1. an O vacancy near the interface of amorphous HfO2 on amorphous SiO2 (model 2), 0.3 Å into the amorphous HfO2 from interface 1: HISS (remark: one site in one model; a lower structure may be missing; the same calculation in HSE06 missed its lab check) transition level above valence band of amorphous HfO2 (+2/0) 4.10 eV